Calculated properties

Formula	Space group	System	Method	Remark	Result
SiH(NMe2)3 adsorbed on Ir(111), with a quarter layer of O in fcc hollows (2×2)	-	molecular adsorbate, areal density 0.98 nm⁻²	vdW-DF2	at best metastable, as a reacted form is lower in r2SCAN+rVV10	minimum H-Ir distance between adsorbate H and surface Ir 1.81 Å
Sn-doped rutile TiO2 (1 Sn replacing Ti in 8 formula units)	-	pseudomorphic (110) layer on SnO2, Cm symmetry	LDA	not checked against measurements	strain energy E_strain relative to the zero-stress cell 243.3 meV per formula unit; ⟨σ_∥⟩ (tension positive) 16.3 GPa; in-plane strain ε_a imposed through the basal lattice constant (tensile > 0) 3.21 %; in-plane misfit strain from the c lattice constant (tensile positive) 8.10 %
SiO2 glass with six Si atoms per OH group (represented by Si36O75H6)	-	one triplet O2 molecule, in the limiting constriction of one cell, whose centre lies 2.37 Å from the nearest atom of the undistorted network, shortest contact 2.64 Å for O···O	transition-state theory on r2SCAN+rVV10	not checked against measurements; the glass is a bond-switching model; the search can miss sites where the gas takes an electron or reacts; uncertain by an order of magnitude or more; a real film may be far more permeable	cell-specific log10 permeability (mol/(m s Pa), dilute gas, T = 25 °C) -17.5; cell-specific log10 permeability (mol/(m s Pa), dilute gas, T = 200 °C) -16.5; cell-specific log10 permeability (mol/(m s Pa), dilute gas, T = 400 °C) -15.9
pristine NiAl (110) facet	-	surface Ni atom (bonded to 6 Al and 4 Ni, and to C of the adsorbate; level with the adsorbate-free surface's top heavy atom) beside reacted Ni(CO)4 (split into C3NiO3 (on Al and Ni) and CO (on Ni)), at a coverage of 1.08/nm²	r2SCAN ΔSCF on r2SCAN+rVV10 geometries	its lab check passed, but had no case like this; other products may be lower	Ni 2p3/2 binding energy (referenced to the Fermi level, calibrated to one measured line) 853.77 eV; Ni 2p3/2 chemical shift referenced to the substrate's own Ni 2p3/2 line 0.90 eV; initial-state contribution to the Ni 2p3/2 core-level shift relative to the substrate peak 0.97 eV; relaxation contribution to the Ni 2p3/2 chemical shift with respect to the substrate peak -0.07 eV
SiClOCH(CH3)2(a) → CH3CH(CH3)O(a) + SiCl(a) on the Si-terminated (111) surface of TiSi2 with the C54 structure	-	-	RPBE//rev-vdW-DF2	not checked against measurements	energy of reaction with all species adsorbed separately 0.51 eV
β-Sn (111)[1-10] symmetric tilt grain boundary	-	-	PBEsol	not checked against measurements	work of separation 1.12 J/m²
monoclinic (P21/c) ZrO2 with Er on 18.8% of the cation sites and compensating vacancies on 4.69% of the O sites	-	stress-free, one quasi-random Zr26Er6O61 cell	r2SCAN+rVV10	-	calculated density 6.292 g/cm^3; effective frequency of the polar phonons 337 cm^-1
tetragonal Al3Nb(100) surface	I4/mmm, #139	axes: 3.8 × 3.8 × 8.6 Å	rev-vdW-DF2	not checked against measurements	E_vac − E_F 4.53 eV
tetragonal ZrSiO4	I41/amd, #141	zirconium vacancy, charge +1, spin 1/2, about C1 symmetry, nucleus: O with 1 Si at 1.70 Å and 1 Zr at 2.38 Å, with the most spin	r2SCAN on HSE06 geometries	the state is in doubt	¹⁷O quadrupole coupling constant -13.4 MHz; spin density integrated over the atom's Voronoi cell 0.811 electrons
aqueous [MnO2(OH)2]	-	tetrahedral, doublet	B3LYP-D4/C-PCM with no outer waters	-	O–H bond length of the H with the most positive partial charge 0.978 Å; zero point energy E_ZP 86.4 kJ/mol; number of atoms directly bonded to the manganese atom 4
oxygen-vacancy–nitrogen complex near the interface of an amorphous Al2O3 film on amorphous InGaZnO4	-	2.0 Å into the a-Al2O3 from interface 1	TASK	one site in one model; a metastable level in HSE06; includes a wider rearrangement of the stack; the same calculation in HSE06 missed its lab check	thermodynamic charge-state transition energy (+2/+1) measured from the valence band top of amorphous InGaZnO4 1.33 eV
a-InGaZnO4 cooled at a rate of 270 × 10¹² K/s	-	In atom (neighbours O at 2.11, 2.13, 2.16, 2.17, 2.30 and 2.35 Å; nearest metal Zn at 3.06 Å; 4.73 Å from the defect) at an O vacancy holding one H (charge 0; as H on metal; the missing O was bonded to 2 In and 1 Ga; nearest metals Ga at 1.7 Å, In at 2.3 Å, In at 3.3 Å, Ga at 3.5 Å and Zn at 3.7 Å)	r²SCAN	not checked against measurements; a learned potential made the glass; this method's Ga and In couplings were 30 to 70% too small in two measured radicals; the isotropic part lacks core polarization; this form is never the stable one in HSE06	A_iso(¹¹⁵In) 71.4 MHz; principal ¹¹⁵In hyperfine coupling constant of least magnitude 69.3 MHz; principal ¹¹⁵In hyperfine coupling constant of intermediate magnitude 69.5 MHz; ¹¹⁵In HFCC (largest-magnitude principal component) 75.4 MHz
a-In–Ga–Zn–O with cation ratio In:Ga:Zn = 3:1:1	-	Ga atom (bonded to 5 O; to 4 O without the defect; 3.01 Å from the defect) at an O vacancy holding two H (charge +2; as one H on metal and a hydroxyl; the missing O was bonded to 3 In and 1 Ga; nearest metals Ga at 1.7 Å, In at 2.3 Å, In at 2.6 Å, In at 2.9 Å and In at 3.3 Å)	r²SCAN	such values missed their lab check; a learned potential made the glass; the sign means little, as η is near 1	⁷¹Ga QCC (C_Q) -16.0 MHz; EFG asymmetry parameter η 0.93
amorphous In-Ga-Zn oxide (In:Ga:Zn = 1:1:2)	-	In atom (with a share of the trapped electrons; neighbours O at 2.10, 2.10, 2.12 and 2.13 Å; nearest metal In at 2.93 Å; 2.44 Å from the defect) at an O vacancy (charge 0; the missing O was bonded to 2 In and 1 Ga; nearest metals In at 2.0 Å, In at 2.4 Å, Ga at 2.6 Å, Zn at 3.1 Å and In at 3.8 Å)	r²SCAN	such values missed their lab check, which had only other elements; a learned potential made the glass	¹¹⁵In quadrupole coupling C_Q (eQV_zz/h) 92 MHz; EFG asymmetry parameter η 0.28
HNEtMe adsorbed on bare Ru(0001)	-	molecular adsorbate, areal density 0.99 nm⁻²	rev-vdW-DF2	the same calculation in r2SCAN+rVV10 missed its lab check	electronic adsorption energy ΔE_ads, exothermic negative -1.42 eV
amorphous TiO2 with 4.1 OH per nm²	-	reaction O-H* + Ti(NMe2)4 → O-Ti(NMe2)3* + HNMe2 (Ti(NMe2)4 = tetrakis(dimethylamido)titanium) at a full inhibitor layer of acetic acid (bound by AcOH + OH* → C2H3O2* + H2O; 4.1 per nm²), less one molecule per cell,, 1.46 nm² cell, gas at 10 Pa	transition-state theory on HSE06-D3(BJ)//r2SCAN+rVV10	not checked against measurements; from a constrained structure, not a true saddle; one patch of a glass that a learned potential made; with estimated vibrations	Arrhenius activation energy of the reaction from the adsorbed state at 250 °C 0.24 eV; common logarithm of the forward reaction rate coefficient (per second, from the adsorbed state) at 250 °C 5.3; log10(k_−1/s⁻¹) for the reverse step at 250 °C -2.0; log10 of the reactive uptake coefficient at 250 °C -4.8
electron-induced dipolar dissociation of gaseous SiHFBrI into I⁻ and SiHFBr⁺	-	-	ωB97M-V//ωB97X-D3(BJ)	not checked against measurements	thermochemical threshold at 0 K 8.08 eV
gaseous SiMe(OMe)2	-	name: dimethoxo(methyl)silicon	ωB97M-V//ωB97X-D3(BJ)	-	silicon 3p content of the orbital containing the added electron in the relaxed negative ion 48 %; silicon 3s content of the orbital containing the added electron in the relaxed negative ion 24 %; carbon 2p content of the orbital containing the added electron in the relaxed negative ion 9 %; oxygen 2p content of the orbital containing the added electron in the relaxed negative ion 8 %; hydrogen 1s content of the orbital containing the added electron in the relaxed negative ion 4 %; RMS radius of the excess-electron orbital in the relaxed anion 1.9 Å
amorphous MoO3 with 4.1 OH per nm² (a model of molybdenum's native oxide)	-	reaction O-H* + Hf(NMe2)4 → O-Hf(NMe2)3* + HNMe2 (Hf(NMe2)4 = tetrakis(dimethylamido)hafnium) at a full inhibitor layer of aniline (bound by aniline + OH* → C6H6N* + H2O; 2.7 per nm²), 1.46 nm² cell, gas at 10 Pa	transition-state theory on HSE06-D3(BJ)//r2SCAN+rVV10	not checked against measurements; a structure isn't fully relaxed; one patch of a glass that a learned potential made; with estimated vibrations	k_B T² d ln k_des/dT for the gaseous product at 250 °C 0.83 eV; log10 of the desorption rate constant of the gaseous product in s⁻¹ at 250 °C 10.8
monoclinic HfO2	-	defect pair of the hydrogen interstitial and an aluminum substitutional on hafnium, spin state with total moment 1 μB for defect charge -1 and 0 μB for defect charge -2, metastable form of the defect at charge -1	DD-r2SCAN + one-dimensional multiphonon theory with HSE06 coupling	one charge is never the lowest (negative U); it has rearranged away from the named sites; one vibration describes it poorly; the host also self-traps holes; other routes probably dominate; near or past the s-wave limit, so it only shows fast capture; depends on where the coupling is taken; such values missed their lab check badly, and real capture can be far faster	direct non-radiative multiphonon capture cross-section for holes at room temperature, defect initially in charge state -2 7.7e-19 cm²
B3 AlP	-	chromium substitutional on aluminum, Δμ_i = 0 for all elements, relative to the elemental phases	r2SCAN with HSE06 band edges	not checked against measurements	defect formation energy with E_F halfway between the VBM and CBM 1.96 eV; defect charge state q (E_F at midgap) 0.00 e
F atom elimination from C5F12 upon gas-phase electron capture to leave the CF3CF2CFCF2CF3⁻ anion	-	parent molecule: perfluoropentane	B2GP-PLYP-D3(BJ)//ωB97X-D3(BJ)	not checked against measurements	thermochemical threshold at 0 K 2.02 eV
alpha-quartz SiO2	-	defect pair of a nitrogen substitutional on oxygen and a magnesium substitutional on silicon, charge +1, spin 1, about C1 symmetry, nucleus: Si with 3 O at 1.59 to 1.60 Å and 1 N at 1.93 Å, 1.93 Å from the atom with the most spin	r2SCAN on HSE06 geometries	-	spin density integrated over the atom's Voronoi cell 0.033 electrons
gas-phase ion-pair formation e⁻ + WO(NMe2) → W(NMe2)⁺ + O⁻ + e⁻	-	-	r2SCAN-D4//ωB97X-D3(BJ)	not checked against measurements	thermochemical threshold at 0 K 12.31 eV